Simulation summary

formula & space group & system & method & result \\
\hline
NiV$_{5}$ & Cmmm, no. 65 & on the lattice of V5Pt & vdW-DF3-opt1 & density of states within about 0.2 eV of the Fermi level 1.218 states/eV per atom \\
Fe$_{2}$Sr$_{2}$OSe$_{2}$F$_{2}$ & I4/mmm, no. 139 & at 12 GPa & r²SCAN & volume 15 Å³ per atom \\
FeCl$_{4}$ & Cmmm, no. 65 & - & LDA & volume 18 Å³ per atom \\
AlRh$_{2}$Li & Fm-3m, no. 225 & - & OFR2 & formation energy -0.6 eV per atom \\